DFT results

crystal	symmetry	functional	static refractive index n(0)	electronic part of the relative permittivity (εel)	refractive index at 589 nm	long-wavelength birefringence	birefringence Δn at 589 nm	Vd
NaMg2(SeO3)2(OH)	#62	r²SCAN shifted to the HSE06 gap	1.71	2.92	1.73	0.065	0.070	43
C3H2CuN7	#14	r²SCAN+rVV10 shifted to the HSE06 gap	1.94	3.75	2.00	0.369	0.408	18